Crystal  Symmetry  Functional  Formation energy [eV per atom]
YHfPt  P4/nmm  r2SCAN  -0.9